TaN (P-6m2), Zn on N's site by PBEsol on r2SCAN geometries (remark: not checked against measurements; may not be converged with the cell's size) => solution energy (against bulk Zn and N2) 9.30 eV
NbB2 (P6/mmm), Pd on Nb's site by optB86b-vdW on r2SCAN geometries (remark: not checked against measurements) => solution energy (against bulk Pd and bulk Nb) 2.92 eV
Ta₂N (P-31m), tantalum-site iron by RPBE on r2SCAN geometries (remark: not checked against measurements) => solution energy (against bulk Fe and bulk Ta) 1.85 eV
single interstitial Ti atom in a-HfAl₂O₅, net charge +2, Fermi energy at midgap, cell average over ground-state sites by r²SCAN (remark: not checked against measurements; a learned potential made the glass; the glass settled further in some cells) => solution energy (against bulk Ti) -1.38 eV, solution energy (against a free Ti atom) -6.02 eV
Mo3Si (Pm-3n), interstitial N, most stable site, N next to 1 Si and 2 Mo, N taken from NH3 with release of H2 by PBEsol on rescaled r2SCAN geometries (remark: not checked against measurements) => solution energy (without zero-point energy) 3.37 eV, solution energy (with zero-point energy from r2SCAN) 2.97 eV
single interstitial Re atom in a-Ni₆₀Nb₄₀, initial guess: largest voids, structure relaxed, mean across sites by RPBE on r2SCAN geometries (remark: not checked against measurements; a learned potential made the glass) => solution energy (against bulk Re) 0.53 eV, solution energy at the easiest hop's saddle (against bulk Re) 2.07 eV
single interstitial Ag atom in a-La₂Si₂O₇, net charge +2, Fermi energy at midgap, cell average over ground-state sites by r2SCAN+rVV10 on r2SCAN geometries (remark: not checked against measurements; a learned potential made the glass; the glass settled further in some cells) => solution energy (against bulk Ag) 2.81 eV, solution energy (against a free Ag atom) -0.37 eV
RuSi (Pm-3m), Pd on Si's site by r²SCAN (remark: not checked against measurements; may not be converged with the cell's size) => solution energy (against bulk Pd and bulk Si) 1.70 eV
Ni3Al (Pm-3m), Br trapped at a vacancy of Al, Br next to 12 Ni, including the vacancy's formation, Br taken from HBr with release of H2, removed Al referred to the pure element by PBEsol on rescaled r2SCAN geometries (remark: not checked against measurements; run without spin, though r2SCAN would give the crystal moments) => solution energy (without zero-point energy) 4.26 eV, solution energy (with zero-point energy from r2SCAN) 4.25 eV
TaSi₂ (P6₂22), S at a vacancy trap on the Si sublattice, S coordinated by 5 Ta and 7 Si, vacancy formation energy included, S referenced to S₂ gas and removed Si to elemental Si by RPBE on rescaled r2SCAN geometries (remark: not checked against measurements) => solution energy (without zero-point energy) 0.69 eV, solution energy (with zero-point energy from r2SCAN) 0.72 eV
AlSc (Pm-3m), aluminum-site niobium, chemical-potential range limited by precipitation of the pure elements or by vacancies forming spontaneously, without other compounds as competing phases by r²SCAN (remark: not checked against measurements) => solution energy (Sc-rich, Nb from bulk Nb) -0.72 eV, solution energy (Al-rich, Nb from bulk Nb) 0.26 eV
Ta₄N₃ (I4/mmm), tantalum-site indium, NaCl-type lattice with ordered vacancies, most favourable of the nonequivalent sites by PBEsol on r2SCAN geometries (remark: not checked against measurements) => solution energy (against bulk In and bulk Ta) 3.70 eV
WSi2 (I4/mmm), Ca on Si's site, rich limits set by the pure elements or spontaneous vacancies, ignoring other compounds by RPBE on r2SCAN geometries (remark: not checked against measurements; may not be converged with the cell's size) => solution energy (W-rich, Ca from bulk Ca) 3.32 eV, solution energy (Si-rich, Ca from bulk Ca) 3.77 eV
one Sb interstitial in hydrogenated amorphous silicon carbide, a-SiC:H, at 42% H, charge state 0, averaged over the lowest-energy site in each cell by HSE06 on r2SCAN geometries (remark: not checked against measurements; the glass is a bond-switching model) => solution energy (against a free Sb atom) -0.53 eV
single interstitial La atom in a-SrTiO₃, net charge +3, Fermi energy at midgap, cell average over ground-state sites by DD-PBE0 on r2SCAN geometries (remark: not checked against measurements; a learned potential made the glass) => solution energy (against a free La atom) -9.68 eV
NbN (P-6m2), K on Nb's site, rich limits set by the pure elements or spontaneous vacancies, ignoring other compounds by optB86b-vdW on r2SCAN geometries (remark: not checked against measurements; a structure wasn't relaxed in its final electronic state) => solution energy (Nb-rich, K from bulk K) 6.42 eV, solution energy (N-rich, K from bulk K) 3.75 eV
TaTiN₂ (I4₁/amd), O at a vacancy trap on the Ta sublattice, O next to 1 Ti and 2 Ta and 3 N, one Ti atom moved from its own site to a site of Ta, including the vacancy's formation, O taken from H2O with release of H2, removed Ta referred to the pure element by r²SCAN (remark: not checked against measurements; the real crystal is probably full of vacancies, unlike this ideal one) => solution energy (without zero-point energy) 1.63 eV, solution energy (with zero-point energy) 1.44 eV
Nb₄N₃ (I4/mmm), interstitial gallium atom by RPBE on r2SCAN geometries (remark: not checked against measurements) => solution energy (against bulk Ga) 3.80 eV
RuTi (Pm-3m), Ta on Ti's site, rich limits set by the pure elements or spontaneous vacancies, ignoring other compounds by RPBE on r2SCAN geometries (remark: not checked against measurements) => solution energy (Ru-rich, Ta from bulk Ta) -0.93 eV, solution energy (Ti-rich, Ta from bulk Ta) 0.56 eV
HfB₂ (P6/mmm), F at a vacancy trap on the Hf sublattice, F coordinated by 6 B and 2 Hf, vacancy formation energy included, F from HF releasing H₂, removed Hf referenced to elemental Hf by RPBE on rescaled r2SCAN geometries (remark: not checked against measurements) => solution energy (without zero-point energy) 7.53 eV, solution energy (with zero-point energy from r2SCAN) 7.48 eV
Co (P63/mmc), C trapped at a vacancy, ferromagnetic, C next to 5 Co, including the vacancy's formation, C taken from CH4 with release of H2 by r2SCAN on rescaled RPBE geometries (remark: not checked against measurements; this functional tends to overestimate metals' moments) => solution energy (without zero-point energy) 4.01 eV, solution energy (with zero-point energy from RPBE) 3.44 eV
an extra Ti atom in porous organosilicate glass (SiCOH) with two methyl groups to three Si, charge +1, Fermi level at mid-gap, mean over cells' lowest sites by HSE06 on r2SCAN geometries (remark: not checked against measurements; the glass is a bond-switching model) => solution energy (against a free Ti atom) -3.14 eV
TiC (Fm-3m), titanium-site potassium, chemical-potential range limited by precipitation of the pure elements or by vacancies forming spontaneously, without other compounds as competing phases by PBEsol on r2SCAN geometries (remark: not checked against measurements) => solution energy (Ti-rich, K from bulk K) 10.51 eV, solution energy (C-rich, K from bulk K) 9.84 eV
Ta4N5 (I4/m), Re on Ta's site, rich limits set by the pure elements or spontaneous vacancies, ignoring other compounds by r²SCAN (remark: not checked against measurements) => solution energy (Ta-rich, Re from bulk Re) 3.35 eV, solution energy (N-rich, Re from bulk Re) 1.40 eV
Ti (P6₃/mmc), substitutional lithium dopant by PBEsol on r2SCAN geometries (remark: not checked against measurements) => solution energy (against bulk Li) 0.92 eV
non-crystalline GeS₂, one Cl2 molecule, min.-energy site, 1 cell, d(center–nearest atom) = 1.41 Å in pristine glass, min. contact d(Cl···S) = 2.76 Å by rev-vdW-DF2 on r2SCAN+rVV10 geometries (remark: not checked against measurements; a learned potential made the glass; for the intact gas, which may also react with the glass) => solution energy (from the free gas, negative if bound) -0.56 eV
single interstitial Ir atom in a-TiSi₂O₆, net charge -1, Fermi energy at midgap, cell average over ground-state sites by HSE06 on r2SCAN geometries (remark: not checked against measurements; a learned potential made the glass; the glass settled further in some cells) => solution energy (against a free Ir atom) -1.59 eV
single interstitial Ir atom in a-La₂O₃, net charge -1, Fermi energy at midgap, cell average over ground-state sites by r2SCAN+rVV10 on r2SCAN geometries (remark: not checked against measurements; a learned potential made the glass; charge or spin leaves the guest in some cells; an electronic state is unsure; the glass settled further in some cells) => solution energy (against bulk Ir) 2.76 eV, solution energy (against a free Ir atom) -4.82 eV
AlTi₂C (P6₃/mmc), interstitial lithium atom by PBEsol on r2SCAN geometries (remark: not checked against measurements; a structure wasn't relaxed in its final electronic state) => solution energy (against bulk Li) 1.11 eV
an extra Ni atom in amorphous In2O3, charge +2, Fermi level at mid-gap, mean over cells' lowest sites by r²SCAN (remark: not checked against measurements; a learned potential made the glass; charge or spin leaves the guest in some cells; an electronic state is unsure) => solution energy (against bulk Ni) -1.86 eV, solution energy (against a free Ni atom) -6.45 eV
MoP (P-6m2), interstitial palladium atom by RPBE on r2SCAN geometries (remark: not checked against measurements) => solution energy (against bulk Pd) 4.93 eV
Ni₃Si (Pm-3m), nickel-site niobium by r²SCAN (remark: not checked against measurements) => solution energy (against bulk Nb and bulk Ni) 1.25 eV